Calculated properties

With HSE06, we obtain for tetragonal Be3Hf2O7 (No. 113) a calculated energy band gap of 5.60 eV.
With HSE06, we obtain for orthorhombic Ca8Ga12O25(O2) (No. 35) a calculated energy band gap of 4.21 eV.